Computed values

Ba2Mg15Ag2 in R-3m / DFT-r2SCAN / electric field gradient Vzz at Ag: 1.89 ×10²¹ V/m² / EFG asymmetry (Ag): 0.00
Ca2Pt3AuSi4 in P-4m2 / DFT-r2SCAN / reflectance (λ = 450 nm): 45 % / reflectance (λ = 550 nm): 58 % / reflectance (λ = 633 nm): 65 % / reflectance (λ = 650 nm): 67 %
BaTiO3 in P21/m / DFT-r2SCAN / average Bader charge of Ba: 1.63 e / average Bader charge of Ti: 2.22 e / average Bader charge of O: -1.28 e
Ca2Ni4InSi3 in P-4m2 / DFT-r2SCAN / worst-axis resistivity scaling figure of merit ρ0 × λ: 17.7 ×10⁻¹⁶ Ω m²
Rb3PtO2 in Pnnm / DFT-HSE06 / calculated energy gap: 1.67 eV
Fr2KU2Si4O14 in Cmmm / r²SCAN+U / Si–O nearest-neighbor distance: 1.61 Å / U–O nearest-neighbor distance: 2.13 Å / K–O nearest-neighbor distance: 2.89 Å / Fr–O nearest-neighbor distance: 3.30 Å
NiPdZnGa in P4mm / DFT-r2SCAN / plasma frequency: 6.60 eV / square root of the mean-square Fermi velocity: 7.19 ×10⁵ m/s / figure of merit ρ0λ: 8.33 ×10⁻¹⁶ Ω m² / minimum plasma frequency: 6.53 eV / largest intraband plasma frequency: 6.74 eV / figure of merit ρλ along the optimal transport axis: 8.26 ×10⁻¹⁶ Ω m²
Sc2Ru4Ga3 in C2/m / DFT-r2SCAN / electric field gradient Vzz at Sc: 2.39 ×10²¹ V/m² / EFG asymmetry (Sc): 0.72 / Sc quadrupolar coupling constant CQ (absolute value): 12.7 MHz / highest Sc NQR frequency: 2.57 MHz
VMn2Pd9 in P4/mmm / DFT-r2SCAN / electric field gradient Vzz at V: -1.21 ×10²¹ V/m² / EFG asymmetry (V): 0.00 / V quadrupolar coupling constant CQ (absolute value): 1.52 MHz / highest V NQR frequency: 0.327 MHz / electric field gradient Vzz at Mn: 0.27 ×10²¹ V/m² / EFG asymmetry (Mn): 0.00
Mn2NbAl in Fm-3m / DFT-r2SCAN / colour parameter L*: 75 / CIE a*: 2 / colour coordinate b*: -2 / chroma C*: 3
Ba3Sr2Ga2 in C2/m / DFT-r2SCAN (remark: metallic, and in good metals electrons carry most of the heat) / K/G: 1.81 / speed of longitudinal sound waves: 2.60 km/s / transverse elastic wave velocity vt: 1.46 km/s / average elastic wave velocity vm: 1.63 km/s / characteristic Debye temperature Θ: 137 K / amorphous limit of the lattice thermal conductivity: 0.24 W m-1 K-1
SrPt3Bi3 in P63/m / r²SCAN+rVV10 / Sr 4d contribution to N(EF) in states per eV per Sr atom: 0.42 / Pt 5d contribution to N(EF) in states per eV per Pt atom: 0.43 / Bi 6s contribution to N(EF) in states per eV per Bi atom: 0.054 / Bi 6p contribution to N(EF) in states per eV per Bi atom: 0.86